Calculated properties

Within GW (G0W0 from LDA), 2H-aluminum phosphide (-3.6% isotropic strain within the (11-20) plane) is found to have a computed bandgap of 2.00 eV. Experimentally, unstrained AlP (zincblende, F-43m) has a band gap of 2.45 eV (298 K, indirect).